Simulation summary

β-silicon nitride (P63/m, No. 176), Hf_{Si}, direction-averaged, q = -2, n_def = 1e20 cm⁻³, carrier-phonon scattering not included
functional: PBEsol (partly with r2SCAN force constants) + T-matrix and Boltzmann transport
remark: the same calculation in r2SCAN missed its lab check on dopants that give free carriers; the defect's scattering is probably a little low; this method makes the pure crystal's conductivity far too high
increase in thermal resistivity at room temperature: 18 m K/kW